Computed values

RbNiAsF6 (space group P3); r2SCAN+U; magnetic moment per atom: 0.2 μ_B/atom
RbMgFeF6 (space group Imma); r2SCAN+U; shortest Fe–F distance: 1.92 Å; shortest Mg–F distance: 1.93 Å; shortest Rb–F distance: 2.89 Å
Hg3SnS2F6 (space group P-3m1); DFT-r2SCAN; calculated minimum direct band gap: 3.95 eV; calculated electronic band gap Eg with SOC included: 3.75 eV
MnPaCl6 (space group P-31m); r2SCAN+U+rVV10; effective mass of electrons: 7.10 m_e